First-principles data

## amorphous InGaZnO4 (cooled at 3 K/ps), In atom (bonded to 6 O; 3.70 Å from the defect) at an O vacancy with one H 4.4 Å away (charge +1; as H on metal; the missing O was bonded to 2 Ga and 1 Zn; the metals nearest to the vacant site are Ga at 1.8 Å, Ga at 2.0 Å, Zn at 2.7 Å, Zn at 2.9 Å and Zn at 3.2 Å)
r2SCAN meta-GGA results
remark: not checked against measurements; a learned potential made the glass; without the cell's charged background, about 0.2 eV higher per unit of positive charge; with the core hole its sign may differ
initial-state In 1s core-level binding energy shift relative to the In average in the defect-free film: 0.17 eV
defect-induced initial-state shift in the In 1s binding energy of the same atom: 0.19 eV